First-principles data

formula	space group	functional	remark	result
InGa3N4	P-43m	r2SCAN meta-GGA	-	Hill shear modulus 92.12 GPa; isotropic Young's modulus in the Voigt–Reuss–Hill (VRH) scheme 235.7 GPa; max. Γ phonon freq. (computed cell) 668.3 cm⁻¹; mixing energy relative to GaN and InN in the F4̄3m structure 45.60 meV/atom; Poisson's ratio from the Hill-averaged bulk and shear moduli 0.279; theoretical Vickers hardness (Hv, empirical model) 13.91 GPa
Ca₂SnTe₃	P3̄m1, trigonal	PET-OMat-S (machine-learned potential)	-	Hill shear modulus 23.03 GPa; isotropic Young's modulus in the Voigt–Reuss–Hill (VRH) scheme 57.32 GPa; elastic modulus C11 64.63 GPa; elastic modulus C12 18.74 GPa; elastic modulus C13 26.93 GPa; elastic modulus C33 62.09 GPa
Cd₃MgS₂Se₂	R3m, rhombohedral	PET-OMat-S (machine-learned potential)	-	Hill shear modulus 16.31 GPa; isotropic Young's modulus in the Voigt–Reuss–Hill (VRH) scheme 44.02 GPa; elastic modulus C11 75.25 GPa; elastic modulus C12 37.97 GPa; elastic modulus C13 32.93 GPa; elastic modulus C33 80.79 GPa
TiIr₂Ga	I4/mmm, tetragonal	MACE-MPA-0 (machine-learned potential)	-	Hill shear modulus 94.79 GPa; isotropic Young's modulus in the Voigt–Reuss–Hill (VRH) scheme 251.5 GPa; elastic modulus C11 340.6 GPa; elastic modulus C12 198.2 GPa; elastic modulus C13 198.4 GPa; elastic modulus C33 308.4 GPa
Ni₅Ag	Cmmm, orthorhombic	PET-OMat-S (machine-learned potential)	-	Hill shear modulus 69.73 GPa; isotropic Young's modulus in the Voigt–Reuss–Hill (VRH) scheme 184.7 GPa; Poisson's ratio from the Hill-averaged bulk and shear moduli 0.324; polycrystalline longitudinal sound velocity 5.357 km s⁻¹; vt (polycrystal) 2.731 km s⁻¹; ΘD (elastic) 399.3 K
stannite Ag₂CdGeSe₄	I4̄2m, tetragonal	PET-OMAD-S (machine-learned potential)	-	Hill shear modulus 14.41 GPa; isotropic Young's modulus in the Voigt–Reuss–Hill (VRH) scheme 39.67 GPa; elastic modulus C11 64.54 GPa; elastic modulus C12 48.44 GPa; elastic modulus C13 47.14 GPa; elastic modulus C33 67.70 GPa
HfTi₂N₂	Immm, orthorhombic	PET-MAD-S 1.6 (machine-learned potential)	-	Hill shear modulus 127.3 GPa; isotropic Young's modulus in the Voigt–Reuss–Hill (VRH) scheme 312.7 GPa; Poisson's ratio from the Hill-averaged bulk and shear moduli 0.229; polycrystalline longitudinal sound velocity 6.642 km s⁻¹; vt (polycrystal) 3.940 km s⁻¹; ΘD (elastic) 563.6 K
HfTa₃Nb₄	P4/mmm, tetragonal	PET-OMat-S (machine-learned potential)	-	Hill shear modulus 16.59 GPa; isotropic Young's modulus in the Voigt–Reuss–Hill (VRH) scheme 48.08 GPa; elastic modulus C11 181.8 GPa; elastic modulus C12 156.6 GPa; elastic modulus C13 138.4 GPa; elastic modulus C33 193.5 GPa
TiWCu₂Ge₄	P4mm, tetragonal	PET-OMat-S (machine-learned potential)	-	Hill shear modulus 52.90 GPa; isotropic Young's modulus in the Voigt–Reuss–Hill (VRH) scheme 139.5 GPa; elastic modulus C11 172.7 GPa; elastic modulus C12 125.4 GPa; elastic modulus C13 95.50 GPa; elastic modulus C33 176.4 GPa
MnCo₄InGa₂	Pmmm, orthorhombic	SevenNet-l3i5 (machine-learned potential)	doubtful: it relaxed to a cell whose proportions differ from the given one's by over 8%	Hill shear modulus 49.47 GPa; isotropic Young's modulus in the Voigt–Reuss–Hill (VRH) scheme 135.5 GPa; Poisson's ratio from the Hill-averaged bulk and shear moduli 0.369; polycrystalline longitudinal sound velocity 5.228 km s⁻¹; vt (polycrystal) 2.381 km s⁻¹; ΘD (elastic) 340.2 K
CaNb2O6	C2/m	GGA-PBEsol	-	Hill shear modulus 49.65 GPa; isotropic Young's modulus in the Voigt–Reuss–Hill (VRH) scheme 127.8 GPa; Poisson's ratio from the Hill-averaged bulk and shear moduli 0.287; polycrystalline longitudinal sound velocity 6.177 km s⁻¹; vt (polycrystal) 3.376 km s⁻¹
BaSrAg2Ge6	Amm2	PET-OMAD-S (machine-learned potential)	-	Hill shear modulus 25.63 GPa; isotropic Young's modulus in the Voigt–Reuss–Hill (VRH) scheme 67.61 GPa; max. Γ phonon freq. (computed cell) 211.6 cm⁻¹; mixing energy relative to SrAgGe₃ and BaAgGe₃ in the I4mm structure -0.161 meV/atom; Poisson's ratio from the Hill-averaged bulk and shear moduli 0.319; polycrystalline longitudinal sound velocity 3.810 km s⁻¹
Mg₃ZrIr₄	P4/mmm, tetragonal	SevenNet-0 (machine-learned potential)	-	Hill shear modulus 35.72 GPa; isotropic Young's modulus in the Voigt–Reuss–Hill (VRH) scheme 98.81 GPa; elastic modulus C11 201.6 GPa; elastic modulus C12 95.91 GPa; elastic modulus C13 128.0 GPa; elastic modulus C33 160.9 GPa
Y₃PdZn₃Si₂	P6̄2m, hexagonal	PET-OMat-S (machine-learned potential)	-	Hill shear modulus 49.07 GPa; isotropic Young's modulus in the Voigt–Reuss–Hill (VRH) scheme 123.2 GPa; elastic modulus C11 133.1 GPa; elastic modulus C12 36.25 GPa; elastic modulus C13 71.52 GPa; elastic modulus C33 140.9 GPa
Mg2Y	I4/mmm	MACE-MPA-0 (machine-learned potential)	-	Hill shear modulus 17.31 GPa; isotropic Young's modulus in the Voigt–Reuss–Hill (VRH) scheme 44.58 GPa; elastic modulus C11 50.14 GPa; elastic modulus C12 20.14 GPa; elastic modulus C13 32.49 GPa; elastic modulus C33 47.51 GPa
Ti₂Pt₂GeSi	R3m, rhombohedral	PET-OMAD-S (machine-learned potential)	-	Hill shear modulus 63.84 GPa; isotropic Young's modulus in the Voigt–Reuss–Hill (VRH) scheme 169.5 GPa; elastic modulus C11 260.6 GPa; elastic modulus C12 122.0 GPa; elastic modulus C13 108.7 GPa; elastic modulus C33 273.5 GPa
SnHgS₂	P3̄m1, trigonal	PET-OMAD-S (machine-learned potential)	-	Hill shear modulus 12.61 GPa; isotropic Young's modulus in the Voigt–Reuss–Hill (VRH) scheme 32.48 GPa; elastic modulus C11 87.55 GPa; elastic modulus C12 24.77 GPa; elastic modulus C13 8.13 GPa; elastic modulus C33 23.58 GPa
Sc₂TiAl	Fm3̄m, cubic	PET-OMat-S (machine-learned potential)	-	Hill shear modulus 26.70 GPa; isotropic Young's modulus in the Voigt–Reuss–Hill (VRH) scheme 71.23 GPa; elastic modulus C11 81.49 GPa; elastic modulus C12 66.52 GPa; elastic modulus C44 57.88 GPa; Poisson's ratio from the Hill-averaged bulk and shear moduli 0.334
NaGaSeTe	I212121	SevenNet-0 (machine-learned potential)	-	Hill shear modulus 4.90 GPa; isotropic Young's modulus in the Voigt–Reuss–Hill (VRH) scheme 13.52 GPa; Poisson's ratio from the Hill-averaged bulk and shear moduli 0.380; polycrystalline longitudinal sound velocity 2.503 km s⁻¹; vt (polycrystal) 1.101 km s⁻¹; ΘD (elastic) 118.1 K
FeCo4Pd	P3m1	SevenNet-l3i5 (machine-learned potential)	-	Hill shear modulus 64.31 GPa; isotropic Young's modulus in the Voigt–Reuss–Hill (VRH) scheme 173.6 GPa; elastic modulus C11 276.4 GPa; elastic modulus C12 167.8 GPa; elastic modulus C13 133.2 GPa; elastic modulus C33 316.1 GPa
FeNiAs	P-62m	SevenNet-0 (machine-learned potential)	not the ground state	Hill shear modulus 16.19 GPa; isotropic Young's modulus in the Voigt–Reuss–Hill (VRH) scheme 46.34 GPa; elastic modulus C11 163.5 GPa; elastic modulus C12 120.2 GPa; elastic modulus C13 85.31 GPa; elastic modulus C33 128.6 GPa
CaLa₂PtO	P4/mmm, tetragonal	SevenNet-l3i5 (machine-learned potential)	-	Hill shear modulus 18.26 GPa; isotropic Young's modulus in the Voigt–Reuss–Hill (VRH) scheme 49.97 GPa; elastic modulus C11 98.18 GPa; elastic modulus C12 44.81 GPa; elastic modulus C13 46.01 GPa; elastic modulus C33 100.3 GPa
ZrNi6Si4	P-6m2	MACE-MPA-0 (machine-learned potential)	-	Hill shear modulus 79.08 GPa; isotropic Young's modulus in the Voigt–Reuss–Hill (VRH) scheme 206.0 GPa; elastic modulus C11 270.9 GPa; elastic modulus C12 120.1 GPa; elastic modulus C13 135.8 GPa; elastic modulus C33 238.8 GPa
magnesium tantalate	C2/m, monoclinic	r2SCAN meta-GGA	-	Hill shear modulus 53.05 GPa; isotropic Young's modulus in the Voigt–Reuss–Hill (VRH) scheme 139.1 GPa; Poisson's ratio from the Hill-averaged bulk and shear moduli 0.311; polycrystalline longitudinal sound velocity 5.186 km s⁻¹; vt (polycrystal) 2.715 km s⁻¹
Y2TeS	R3m	PET-MAD-S 1.6 (machine-learned potential)	-	Hill shear modulus 44.46 GPa; isotropic Young's modulus in the Voigt–Reuss–Hill (VRH) scheme 110.8 GPa; elastic modulus C11 119.2 GPa; elastic modulus C12 36.56 GPa; elastic modulus C13 54.43 GPa; elastic modulus C33 128.1 GPa
Hf2Sn	Cmmm	PET-OMat-S (machine-learned potential)	-	Hill shear modulus 38.92 GPa; isotropic Young's modulus in the Voigt–Reuss–Hill (VRH) scheme 104.1 GPa; Poisson's ratio from the Hill-averaged bulk and shear moduli 0.337; polycrystalline longitudinal sound velocity 3.623 km s⁻¹; vt (polycrystal) 1.796 km s⁻¹; ΘD (elastic) 214.8 K
Nb₂WMo₄	R3m, rhombohedral	SevenNet-l3i5 (machine-learned potential)	-	Hill shear modulus 41.66 GPa; isotropic Young's modulus in the Voigt–Reuss–Hill (VRH) scheme 118.3 GPa; elastic modulus C11 303.9 GPa; elastic modulus C12 223.2 GPa; elastic modulus C13 214.7 GPa; elastic modulus C33 297.2 GPa
CsYTe₂	R3m, rhombohedral	GGA-PBEsol	-	Hill shear modulus 16.49 GPa; isotropic Young's modulus in the Voigt–Reuss–Hill (VRH) scheme 41.70 GPa; elastic modulus C11 47.57 GPa; elastic modulus C12 18.67 GPa; elastic modulus C13 18.69 GPa
BaSrAg4S4	C2/m	PET-OMAD-S (machine-learned potential)	-	Hill shear modulus 20.26 GPa; isotropic Young's modulus in the Voigt–Reuss–Hill (VRH) scheme 54.57 GPa; max. Γ phonon freq. (computed cell) 264.8 cm⁻¹; mixing energy relative to SrAg₂S₂ and BaAg₂S₂ in the P3̄m1 structure 6.233 meV/atom; Poisson's ratio from the Hill-averaged bulk and shear moduli 0.347; polycrystalline longitudinal sound velocity 3.831 km s⁻¹
CdSnAsSb	I2₁2₁2₁, orthorhombic	PET-MAD-S 1.6 (machine-learned potential)	-	Hill shear modulus 20.17 GPa; isotropic Young's modulus in the Voigt–Reuss–Hill (VRH) scheme 52.90 GPa; Poisson's ratio from the Hill-averaged bulk and shear moduli 0.312; polycrystalline longitudinal sound velocity 3.616 km s⁻¹; vt (polycrystal) 1.891 km s⁻¹; ΘD (elastic) 199.4 K
KLiCdS₂	P3m1, trigonal	PET-MAD-S 1.6 (machine-learned potential)	-	Hill shear modulus 20.56 GPa; isotropic Young's modulus in the Voigt–Reuss–Hill (VRH) scheme 52.01 GPa; elastic modulus C11 65.98 GPa; elastic modulus C12 25.45 GPa; elastic modulus C13 22.17 GPa; elastic modulus C33 60.66 GPa
Hf₄InGaN₂	P6̄m2, hexagonal	SevenNet-0 (machine-learned potential)	-	Hill shear modulus 48.10 GPa; isotropic Young's modulus in the Voigt–Reuss–Hill (VRH) scheme 130.0 GPa; elastic modulus C11 219.9 GPa; elastic modulus C12 102.1 GPa; elastic modulus C13 118.8 GPa; elastic modulus C33 191.9 GPa